[r2SCAN] Zr₆MnBi₂ [#189]: volume = 22.7 Å³ per atom
[Ziman's formula (on r2SCAN's electron-phonon coupling, with PBEsol's spin-orbit correction)] Pb₅Se₆ [#12]: rise of the phonon-limited resistivity with temperature at 300 K in r2SCAN, with any correction for spin-orbit coupling = 0.341 % per K
[r2SCAN+rVV10] Al2GeTe [I-42d], (101) surface (remark: may be polar): surface energy = 0.90 J/m²
[HSE06] CuAlTeSe [Cc]: calculated least direct gap = 2.17 eV, calculated band gap with spin-orbit coupling = 2.06 eV
[OFR2] NbNi5Cu2 [I4/mmm]: volume = 11.5 Å³ per atom
[r2SCAN] BaMg₃TiN₄ [#8]: shear modulus = 70 GPa, Young's modulus = 174 GPa
[PBEsol] MgSn3 [Pm-3m]: shear modulus = 13 GPa, Young's modulus = 37 GPa
[r2SCAN] LaMn₆Ge₆ [#65]: shear modulus = 55 GPa, Young's modulus = 131 GPa